Computed values

At the r2SCAN level, rhombohedral magnesium hafnate in R-3, No. 148 (at 300 K) shows a lattice thermal conductivity of 9.0 W/(m K), a lattice thermal conductivity κ<sub>pure</sub> of isotopically pure material of 9.1 W/(m K), a lattice thermal conductivity of a polycrystal with 100 nm grains of 4.8 W/(m K), a lattice thermal diffusivity of 3.3 mm²/s, an isochoric volumetric heat capacity of 2.76 MJ/(m³ K) and a heat-capacity-weighted phonon–phonon linewidth in per cent of frequency of 1.7.

According to r²SCAN+rVV10, tetragonal CsYSe<sub>4</sub> in P4/nbm, No. 125 (at 600 K) has a κ<sub>L</sub> along a of 1.0 W/(m K), a lattice thermal conductivity along the b axis of 1.0 W/(m K) and a κ<sub>lat</sub> (c axis) of 0.50 W/(m K).

At the r²SCAN+rVV10 level, PdO2 in P63mc (at 600 K) shows a lattice thermal conductivity of 91 W/(m K), a lattice thermal conductivity κ<sub>pure</sub> of isotopically pure material of 99 W/(m K), a lattice thermal conductivity of a polycrystal with 100 nm grains of 49 W/(m K), a lattice thermal diffusivity of 27 mm²/s, an isochoric volumetric heat capacity of 3.35 MJ/(m³ K) and a heat-capacity-weighted phonon–phonon linewidth in per cent of frequency of 0.51.

According to r²SCAN+U, Ba3CoNb2O9 in P-3m1 (at 300 K) has a lattice thermal conductivity of 4.7 W/(m K), a lattice thermal conductivity κ<sub>pure</sub> of isotopically pure material of 4.7 W/(m K), a lattice thermal conductivity of a polycrystal with 100 nm grains of 3.5 W/(m K), a lattice thermal diffusivity of 1.9 mm²/s, an isochoric volumetric heat capacity of 2.47 MJ/(m³ K) and a heat-capacity-weighted phonon–phonon linewidth in per cent of frequency of 2.2.

At the r²SCAN+rVV10 level, BiScS3 in P21/m (at 600 K) shows a κ<sub>L</sub> along a of 1.2 W/(m K), a lattice thermal conductivity along the b axis of 2.3 W/(m K) and a κ<sub>lat</sub> (c axis) of 0.94 W/(m K).

According to r2SCAN, BaAuF6 in P-1 (at 300 K) has a lattice thermal conductivity of 2.0 W/(m K), a lattice thermal conductivity κ<sub>pure</sub> of isotopically pure material of 2.0 W/(m K), a lattice thermal conductivity of a polycrystal with 100 nm grains of 1.7 W/(m K), a lattice thermal diffusivity of 0.82 mm²/s, an isochoric volumetric heat capacity of 2.46 MJ/(m³ K) and a heat-capacity-weighted phonon–phonon linewidth in per cent of frequency of 3.7.

According to r²SCAN+rVV10, orthorhombic Ba<sub>2</sub>MnZrSe<sub>5</sub> in Cmc2<sub>1</sub>, No. 36 (at 300 K) has a lattice thermal conductivity of 1.3 W/(m K), a lattice thermal conductivity κ<sub>pure</sub> of isotopically pure material of 1.3 W/(m K), a lattice thermal conductivity of a polycrystal with 100 nm grains of 1.0 W/(m K), a lattice thermal diffusivity of 0.89 mm²/s, an isochoric volumetric heat capacity of 1.42 MJ/(m³ K) and a heat-capacity-weighted phonon–phonon linewidth in per cent of frequency of 3.0.

At the r2SCAN level, monoclinic La<sub>3</sub>SbO<sub>3</sub> in C2/m, No. 12 (at 300 K) shows a κ<sub>L</sub> along a of 2.1 W/(m K), a lattice thermal conductivity along the b axis of 3.8 W/(m K) and a κ<sub>lat</sub> (c axis) of 1.8 W/(m K).

At the r²SCAN+U level, cubic Ni<sub>2</sub>Sc<sub>2</sub>O<sub>7</sub> in Fd-3m, No. 227 (at 600 K) shows a lattice thermal conductivity of 5.6 W/(m K), a lattice thermal conductivity κ<sub>pure</sub> of isotopically pure material of 5.6 W/(m K), a lattice thermal conductivity of a polycrystal with 100 nm grains of 4.1 W/(m K), a lattice thermal diffusivity of 1.4 mm²/s, an isochoric volumetric heat capacity of 3.91 MJ/(m³ K) and a heat-capacity-weighted phonon–phonon linewidth in per cent of frequency of 4.6.

At the r²SCAN+U level, triclinic NiU<sub>3</sub>O<sub>10</sub> in P-1, No. 2 (at 600 K) shows a lattice thermal conductivity of 2.6 W/(m K), a lattice thermal conductivity κ<sub>pure</sub> of isotopically pure material of 2.6 W/(m K), a lattice thermal conductivity of a polycrystal with 100 nm grains of 2.3 W/(m K), a lattice thermal diffusivity of 0.98 mm²/s, an isochoric volumetric heat capacity of 2.69 MJ/(m³ K) and a heat-capacity-weighted phonon–phonon linewidth in per cent of frequency of 5.0.

According to r2SCAN, Ca5TaN5 in Pbcm (at 300 K) has a κ<sub>L</sub> along a of 3.7 W/(m K), a lattice thermal conductivity along the b axis of 3.5 W/(m K) and a κ<sub>lat</sub> (c axis) of 4.8 W/(m K).

At the r²SCAN+rVV10 level, trigonal Bi<sub>4</sub>MgTe<sub>7</sub> in P-3m1, No. 164 (at 300 K) shows a κ<sub>L</sub> along a of 1.8 W/(m K), a lattice thermal conductivity along the b axis of 1.8 W/(m K) and a κ<sub>lat</sub> (c axis) of 0.49 W/(m K).

At the r2SCAN level, orthorhombic CaTm<sub>2</sub>S<sub>4</sub> in Pnma, No. 62 (at 600 K) shows a lattice thermal conductivity of 1.8 W/(m K), a lattice thermal conductivity κ<sub>pure</sub> of isotopically pure material of 1.8 W/(m K), a lattice thermal conductivity of a polycrystal with 100 nm grains of 1.4 W/(m K), a lattice thermal diffusivity of 1.0 mm²/s, an isochoric volumetric heat capacity of 1.77 MJ/(m³ K) and a heat-capacity-weighted phonon–phonon linewidth in per cent of frequency of 3.9.

According to r2SCAN, monoclinic ZnAl<sub>2</sub>Se<sub>2</sub>S<sub>2</sub> in C2, No. 5 (at 600 K) has a lattice thermal conductivity of 5.0 W/(m K), a lattice thermal conductivity κ<sub>pure</sub> of isotopically pure material of 5.1 W/(m K), a lattice thermal conductivity of a polycrystal with 100 nm grains of 2.9 W/(m K), a lattice thermal diffusivity of 2.8 mm²/s, an isochoric volumetric heat capacity of 1.78 MJ/(m³ K) and a heat-capacity-weighted phonon–phonon linewidth in per cent of frequency of 2.0.

According to r²SCAN+rVV10, CdI2-type magnesium chloride (at 600 K) has a κ<sub>L</sub> along a of 4.9 W/(m K), a lattice thermal conductivity along the b axis of 4.9 W/(m K) and a κ<sub>lat</sub> (c axis) of 0.70 W/(m K).

At the r²SCAN+rVV10 level, YCu2ScTe4 in P2/m (at 300 K) shows a lattice thermal conductivity of 1.8 W/(m K), a lattice thermal conductivity κ<sub>pure</sub> of isotopically pure material of 1.9 W/(m K), a lattice thermal conductivity of a polycrystal with 100 nm grains of 1.3 W/(m K), a lattice thermal diffusivity of 1.2 mm²/s, an isochoric volumetric heat capacity of 1.50 MJ/(m³ K) and a heat-capacity-weighted phonon–phonon linewidth in per cent of frequency of 4.0.

At the r²SCAN+U level, double perovskite Tb<sub>2</sub>NiMnO<sub>6</sub> (at 600 K) shows a κ<sub>L</sub> along a of 3.5 W/(m K), a lattice thermal conductivity along the b axis of 3.4 W/(m K) and a κ<sub>lat</sub> (c axis) of 3.7 W/(m K).

At the r²SCAN+U level, NiTe6O13 in R-3 (at 300 K) shows a lattice thermal conductivity of 1.7 W/(m K), a lattice thermal conductivity κ<sub>pure</sub> of isotopically pure material of 1.7 W/(m K), a lattice thermal conductivity of a polycrystal with 100 nm grains of 1.3 W/(m K), a lattice thermal diffusivity of 0.75 mm²/s, an isochoric volumetric heat capacity of 2.30 MJ/(m³ K) and a heat-capacity-weighted phonon–phonon linewidth in per cent of frequency of 3.3.

According to r2SCAN, hexagonal BaCa<sub>2</sub>Y<sub>6</sub>O<sub>12</sub> in P-6, No. 174 (at 300 K) has a lattice thermal conductivity of 3.4 W/(m K), a lattice thermal conductivity κ<sub>pure</sub> of isotopically pure material of 3.4 W/(m K), a lattice thermal conductivity of a polycrystal with 100 nm grains of 2.7 W/(m K), a lattice thermal diffusivity of 1.4 mm²/s, an isochoric volumetric heat capacity of 2.38 MJ/(m³ K) and a heat-capacity-weighted phonon–phonon linewidth in per cent of frequency of 3.2.

According to r²SCAN+U, rhombohedral BiNi<sub>2</sub>ScO<sub>6</sub> in R3, No. 146 (at 600 K) has a κ<sub>L</sub> along a of 4.8 W/(m K), a lattice thermal conductivity along the b axis of 4.8 W/(m K) and a κ<sub>lat</sub> (c axis) of 5.1 W/(m K).

At the r²SCAN+U level, Ca3MgMnO6 in R-3c (at 300 K) shows a lattice thermal conductivity of 7.2 W/(m K), a lattice thermal conductivity κ<sub>pure</sub> of isotopically pure material of 7.3 W/(m K), a lattice thermal conductivity of a polycrystal with 100 nm grains of 5.5 W/(m K), a lattice thermal diffusivity of 2.6 mm²/s, an isochoric volumetric heat capacity of 2.82 MJ/(m³ K) and a heat-capacity-weighted phonon–phonon linewidth in per cent of frequency of 1.7.

According to r2SCAN, KPd2F5 in Pnma (at 300 K) has a κ<sub>L</sub> along a of 0.63 W/(m K), a lattice thermal conductivity along the b axis of 1.2 W/(m K) and a κ<sub>lat</sub> (c axis) of 1.2 W/(m K).

According to r2SCAN, chalcopyrite InGaP<sub>2</sub> in I-42d, No. 122 (at 300 K) has a lattice thermal conductivity of 41 W/(m K), a lattice thermal conductivity κ<sub>pure</sub> of isotopically pure material of 42 W/(m K), a lattice thermal conductivity of a polycrystal with 100 nm grains of 11 W/(m K), a lattice thermal diffusivity of 26 mm²/s, an isochoric volumetric heat capacity of 1.61 MJ/(m³ K) and a heat-capacity-weighted phonon–phonon linewidth in per cent of frequency of 0.28.

According to r2SCAN, 33R-SiC in R3m (at 600 K) has a lattice thermal conductivity of 130 W/(m K), a lattice thermal conductivity κ<sub>pure</sub> of isotopically pure material of 130 W/(m K), a lattice thermal conductivity of a polycrystal with 100 nm grains of 60 W/(m K), a lattice thermal diffusivity of 38 mm²/s, an isochoric volumetric heat capacity of 3.33 MJ/(m³ K) and a heat-capacity-weighted phonon–phonon linewidth in per cent of frequency of 0.38.